At the HISS level, BeCd3Se2Te2 (C2) (remark: doubtful: it includes the strain energy of another functional's geometry) shows an energy of mixing ΔE_mix (reference states: Be2SeTe and Cd2SeTe, both in space group I-42d) of 22.22 meV/atom. According to SevenNet-0 (machine-learned potential), BeCdSeTe (#9) has an energy of mixing ΔE_mix (reference states: Be2SeTe and Cd2SeTe, both in space group I-42d) of 33.33 meV/atom.